Calculated properties

* diffusion of O along the coincidence interface between Rh(111) and Ti-terminated TiN(111), matched at 16:13 surface cells, rotated by 13.9°, TiN strained by -0.4% and -0.4%: DFT (PBEsol) (remark: the same calculation in r2SCAN missed its lab check; an idealized interface) migration barrier of the interstitial O (along [-101]) 1.29 eV, migration barrier of the interstitial O (along [1-21]) 1.29 eV